HSE06 (relaxed in HSE06) + transition-state theory with r2SCAN prefactors predicts that V_O in a-In-Ga-O (In:Ga = 3:1) (180-atom supercell, sample 1) (remark: a learned potential made the glass; not checked against measurements) has an activation energy of the defect diffusion coefficient, charge +2, 100–400 °C of 1.32 eV and a log10 of the diffusion pre-exponential factor D0 in cm²/s, charge state +2, 100 to 400 °C of -2.0.
GGA-PBEsol predicts that vanadium on a lattice site in hcp Ti (remark: this method missed its lab check) has a lowest principal elastic dipole moment (positive sign: defect expands the lattice) of -2.9 eV, an intermediate eigenvalue of the elastic dipole tensor (positive for lattice expansion) of -2.9 eV and an elastic dipole tensor, max. principal value (> 0 for expansion) of -2.4 eV.
r²SCAN predicts that a free-standing 1.33 nm diameter [110] nanowire of Ta (Im-3m) (36 atoms per repeat) (remark: magnetic here, unlike the bulk, perhaps spuriously; functionals differ widely on its moments) has a Fermi-level DOS per atom of 0.860 states/(eV atom).
optB88-vdW//r2SCAN+rVV10 predicts that an inhibitor layer of acetylacetone (enol) (bound by Hacac → C5H7O2* + ½ H2) on clean (0001) surface of cobalt (slab cell with a surface area of 1.47 nm²) (remark: r2SCAN+rVV10 missed its lab check on layers' densities and losses) has a differential reaction energy per molecule between coverages of 0 and 0.7 nm⁻² of -1.17 eV, a differential reaction energy per molecule between coverages of 0.7 and 1.4 nm⁻² of -1.16 eV, a differential reaction energy per molecule between coverages of 1.4 and 2 nm⁻² of -1.35 eV, a differential reaction energy per molecule between coverages of 2 and 2.7 nm⁻² of -0.51 eV and a differential reaction energy per molecule between coverages of 2.7 and 3.4 nm⁻² of 0.73 eV.
HSE06 on r2SCAN geometries gives an O atom (bonded to 1 In and 2 Ga; 2.75 Å from the defect) at an O vacancy (charge +2; the missing O was bonded to 1 In and 2 Ga; nearest metals Ga at 2.1 Å, Ga at 2.3 Å, Ga at 2.5 Å, In at 2.9 Å and Ga at 2.9 Å) in amorphous In-Ga-Zn oxide (In:Ga:Zn = 1:4:1) (remark: such values missed their lab check; a learned potential made the glass) a ¹⁷O C_Q of 6.42 MHz.
r2SCAN on r2SCAN+rVV10 geometries predicts that a surface N atom (bonded to 2 H and Al, and to Al of the adsorbate; donating 2 H bonds to N; level with the adsorbate-free surface's top heavy atom) beside the adsorbed product of the step N-H* + AlMe2(OiPr) → N-AlMe(OiPr)* + CH4 on AlN(10-10) fully covered with Al-NH2 and N-H groups (one NH2 per top Al, one H per top N) (surface coverage 1.08 nm⁻²) (remark: the product may have lower forms) has a Bader charge on N in the ground state of -1.74 e and a Bader charge of N with the core hole (hole charge included) of -1.51 e.
r2SCAN+rVV10 gives the reaction F(g) → F(surface) on bare Cu(110) following fluorine adsorption, 11.2 × 10¹⁴ cm⁻² F added (A = 0.72 nm² per surface cell) (remark: this method missed its lab check; a rebuilt layer, which a real surface needn't reach) an average ΔE of reaction over the coverage range from zero to the present coverage of -4.00 eV.
DD-PBE0 on HSE06 geometries predicts that the N(O)-N(O) associate in wurtzite ZnO (P63mc) (charge -1, spin 1/2, about Cs symmetry, nucleus: Zn with 1 N at 1.94 Å and 3 O at 1.99 to 2.02 Å, 1.94 Å from the atom with the most spin, mean of 2 alike) has a ⁶⁷Zn electric quadrupole coupling e²qQ/h of -16.6 MHz and a spin-up minus spin-down electron count in the atom's Voronoi cell of 0.019 electrons.
transition-state theory on ωB97M-V//r2SCAN+rVV10 gives the reaction OH* + PhPO3H2 → C6H6O3P* + H2O (PhPO3H2 = phenylphosphonic acid) on amorphous HfO2 with 6.7 OH per nm² (1.19 nm² cell, gas at 10 Pa) (remark: r2SCAN+rVV10 missed its lab check on sticking probabilities; no saddle was found; one patch of a glass that a learned potential made; other bonds change too; with estimated vibrations) a log10 of the net rate per site in s⁻¹ at 150 °C, ignoring competing reactions of 4.3, a log10 of the net rate per site in s⁻¹ at 250 °C, ignoring competing reactions of 4.1, a log10 of the net rate per site in s⁻¹ at 350 °C, ignoring competing reactions of 2.6 and a log10 of the net rate per site in s⁻¹ at 450 °C, ignoring competing reactions of 2.4.
r2SCAN-D4//ωB97X-D3(BJ) gives the gas-phase ion-pair formation e⁻ + RuCp(allyl)(CO) → RuCp(allyl)⁻ + CO⁺ + e⁻ (remark: not checked against measurements) a thermodynamic threshold energy at 0 K of 15.49 eV.
RPBE predicts that Ni3 Sb1 (Pmmn) (a < b setting) (remark: not checked against measurements) has a total EPC strength λ of 0.226, a transport electron-phonon coupling constant λtr along a of 0.265, a transport e-ph coupling strength in the b direction, λtr,b of 0.247, a λtr along the c axis of 0.259 and an Allen-Dynes logarithmic average phonon frequency of 14.8 meV.
transition-state theory on r2SCAN+rVV10 predicts that the reaction O-H* + Hf(OtBu)4 → O-Hf(OtBu)3* + tBuOH (Hf(OtBu)4 = tetrakis(tert-butoxo)hafnium) at a full inhibitor layer of trimethoxy(propyl)silane (bound by Si(nPr)(OMe)3 + H* → SiC5H13O2* + CH4O; 2.8 per nm²) on a-SiO2 slab with 4.1 surface OH per nm² (surface cell area 1.45 nm², p = 10 Pa) (remark: not checked against measurements; from a constrained structure, not a true saddle; one patch of a glass that a learned potential made; the final products' energy is unknown; the slab has a lower form; with estimated vibrations) has a log10 of the net rate per site in s⁻¹ at 150 °C, ignoring competing reactions of -53.1, a log10 of the net rate per site in s⁻¹ at 250 °C, ignoring competing reactions of -44.6 and a log10 of the net rate per site in s⁻¹ at 350 °C, ignoring competing reactions of -38.7.
rev-vdW-DF2//r2SCAN+rVV10 gives the reaction [C6H5N]H* + Hf(NMe2)4 → [C6H5N]Hf(NMe2)3* + HNMe2 (Hf(NMe2)4 = tetrakis(dimethylamido)hafnium) at a full inhibitor layer of aniline (bound by aniline + OH* → C6H6N* + H2O; 2.3 per nm²), less one molecule per cell, on hydroxylated m-ZrO2(-111) with 4.5 × 10¹⁴ bridging OH/cm² (slab cell with a surface area of 1.33 nm²) (remark: not checked against measurements) a final-state energy with products adsorbed, relative to reactants at infinite separation of -1.67 eV and a reaction energy including product desorption, relative to the separated reactants of -2.24 eV.
rev-vdW-DF2 predicts that the saddle-point configuration for an inward B hop at the Ru(0001) surface (B coverage 1.7 atoms/nm², between the most stable surface site and the most stable subsurface site up to 2.15 Å deep) has a B height above the topmost atoms of the clean surface of 0.26 Å, a d_min(B–Ru) of 1.90 Å and a Bader charge of the boron atom of 0.50 e.
DD-PBE0 on HSE06 geometries predicts that the N(Si)-Au(Si) associate in diamond cubic Si (Fd-3m) (charge 0, spin 1, about C3v symmetry, nucleus: Si with 4 Si at 2.34 to 2.36 Å, 3.82 Å from the atom with the most spin, mean of 3 alike) (remark: the ground state is unsure) has a spin-up minus spin-down electron count in the atom's Voronoi cell of 0.008 electrons.
r²SCAN gives a Ga atom (neighbours O at 1.84, 1.84, 1.86 and 1.90 Å; nearest metal Zn at 3.08 Å; 3.13 Å from the defect) at an O vacancy (charge +2; the missing O was bonded to 1 Ga and 2 Zn; nearest metals Ga at 2.0 Å, Zn at 2.1 Å, Zn at 2.7 Å, Ga at 3.1 Å and Ga at 3.1 Å) in amorphous InGaZnO4 (cooled at 3 K/ps) (remark: such values missed their lab check; a learned potential made the glass; the structure isn't a minimum in HSE06; includes a lasting rearrangement of the glass; the sign means little, as η is near 1) a C_Q (e²qQ/h) of ⁷¹Ga of -10.5 MHz and an asymmetry parameter η of the electric field gradient tensor of 0.94.